DFT results

* HfSiO4 glass, one Ar atom, guest in the most stable position of one cell, its centre 2.63 Å from the nearest atom of the empty glass, nearest guest–host pair Ar–O at 2.77 Å: r2SCAN on r2SCAN+rVV10 geometries (remark: not checked against measurements; a learned potential made the glass) solution energy (from the free gas, negative if bound) 0.29 eV
* tetragonal TaTiN2 [I41/amd], Ru substituting for N, chemically ordered alloy: PBEsol on r2SCAN geometries (remark: not checked against measurements) solution energy (against bulk Ru and N2) 7.32 eV